DFT results

| crystal | theory | remark | result |
|---|---|---|---|
| P42/mnm TiO2(100) on Pm-3m BaSnO3(100) | r2SCAN+rVV10 | - | interfacial work of separation 1.25 J m-2; shortest film–substrate distance 1.93 Å; interface dipole potential step ΔV 1.64 eV |
| R-3m Ba$_3$As$_2$O$_8$(0001) with a P6$_3$/mmc Ru(0001) overlayer | r2SCAN+rVV10 | this method failed a lab check: work of separation | interfacial work of separation 0.656 J m-2 |
| F-43m InP(110) with a Fm-3m LuN(100) overlayer | r2SCAN+rVV10 | - | interfacial work of separation 0.666 J m-2; shortest film–substrate distance 2.37 Å; interface dipole potential step ΔV -1.34 eV |
| Pnma YScO3(001) on F-43m CdTe(110) | r2SCAN+rVV10 | - | interfacial work of separation 0.630 J m-2; shortest film–substrate distance 2.21 Å; interface dipole potential step ΔV -0.836 eV |